transition-state theory on optB88-vdW//r2SCAN+rVV10 predicts that the reaction Hacac → acac* + H* (by O-H scission; Hacac = acetylacetone (enol)) on amorphous Al2O3 with 7.2 OH per 100 Å² of surface (surface cell area 1.11 nm², p = 10 Pa) (remark: r2SCAN+rVV10 missed its lab check on sticking probabilities; a lower path may exist; one patch of a glass that a learned potential made; the slab has a lower form; with estimated vibrations) has a log10 of the forward rate constant from the adsorbed state (s⁻¹) at 250 °C of 3.8.

transition-state theory on optB88-vdW//r2SCAN+rVV10 predicts that the reaction Mo(NtBu)2(NMe2)2 → Mo(NtBu)(NMe2)2* + NtBu* (Mo(NtBu)2(NMe2)2 = bis(tert-butylimido)bis(dimethylamido)molybdenum) at a full inhibitor layer of pyridine (bound by pyridine → C5H4N* + ½ H2; 4.7 per nm²) on bare W(110) (1.48 nm² cell, gas at 10 Pa) (remark: not checked against measurements; a surface atom is drawn up, over an unknown barrier; from a constrained structure, not a true saddle; with estimated vibrations) has a log10 of the forward rate constant from the adsorbed state (s⁻¹) at 250 °C of -47.3.

transition-state theory on optB88-vdW//r2SCAN+rVV10 gives the reaction [C6H5N]H* + HfCpCl3 → [C6H5N]Hf(C5H5)Cl2* + HCl (HfCpCl3 = trichloro(cyclopentadienyl)hafnium) at a full inhibitor layer of aniline (bound by aniline → C6H6N* + ½ H2; 1.9 per nm²) on bare Ru(0001) (1.57 nm² cell, gas at 10 Pa) (remark: not checked against measurements; a higher saddle may lie on the way; from a constrained structure, not a true saddle; the true top may be higher; with estimated vibrations) a log10 of the forward rate constant from the adsorbed state (s⁻¹) at 250 °C of -3.7.

transition-state theory on optB88-vdW//r2SCAN+rVV10 gives the reaction N-H* + MoO2Cl2 → N-MoO2Cl* + HCl at a full inhibitor layer of benzotriazole (bound by benzotriazole + NH2* → C6H4N3* + NH3; 3.4 per nm²) on amorphous Si3N4 with 4.3 NH2 and 4.3 NH per nm² (1.16 nm² cell, gas at 10 Pa) (remark: not checked against measurements; a higher saddle may lie on the way; an unconfirmed saddle; its edge-sharing tetrahedra may be unusually reactive; one patch of a glass that a learned potential made; the slab has a lower form; with estimated vibrations) a log10 of the forward rate constant from the adsorbed state (s⁻¹) at 400 °C of 0.1.

transition-state theory on HSE06-D3(BJ)//r2SCAN+rVV10 predicts that the reaction Hacac → acac* + H* (by O-H scission; Hacac = acetylacetone (enol)) on amorphous HfO2 with 6.7 OH per 100 Å² of surface (surface cell area 1.19 nm², p = 10 Pa) (remark: r2SCAN+rVV10 missed its lab check on sticking probabilities; one patch of a glass that a learned potential made; with estimated vibrations) has a log10 of the forward rate constant from the adsorbed state (s⁻¹) at 250 °C of 10.6.

transition-state theory on HSE06-D3(BJ)//r2SCAN+rVV10 gives the reaction O-[C8H11O2Si]* + MoO2Cl2 → O-MoOCl2(O[C8H11O2Si])* at a full inhibitor layer of trimethoxy(phenyl)silane (bound by SiPh(OMe)3 + H* → SiC8H11O2* + CH4O; 2.1 per nm²), less one molecule per cell, on amorphous SiO2 with 4.1 OH per nm² (1.45 nm² cell, gas at 10 Pa) (remark: not checked against measurements; one patch of a glass that a learned potential made; the reference layer relaxed to a lower form; the slab has a lower form; with estimated vibrations) a log10 of the forward rate constant from the adsorbed state (s⁻¹) at 400 °C of -1.9.

transition-state theory on optB88-vdW//r2SCAN+rVV10 gives the reaction HfCp(OMe)3 → Hf(C5H5)(OMe)2* + OMe* (opening one of the surface's Si-Si bonds; HfCp(OMe)3 = (cyclopentadienyl)trimethoxohafnium) on H-terminated Si(100)-(2×1), one H per surface dimer atom (surface cell area 1.18 nm², p = 10 Pa) (remark: r2SCAN+rVV10 missed its lab check on sticking probabilities; a lower path may exist; with estimated vibrations) a log10 of the forward rate constant from the adsorbed state (s⁻¹) at 250 °C of -8.9.